1. GaN (gallium mononitride), point defect Si_N, charge 0, spin 1/2, about C1 symmetry, nucleus: Ga with 4 N at 1.93 to 1.95 Å, 4.99 Å from the atom with the most spin: DD-PBE0 on HSE06 geometries (remark: the isotropic part lacks core polarization) gallium-69 contact hyperfine constant 24.3 MHz, anisotropic part (A∥ − a_iso)/2 of the ⁶⁹Ga hyperfine interaction 3.62 MHz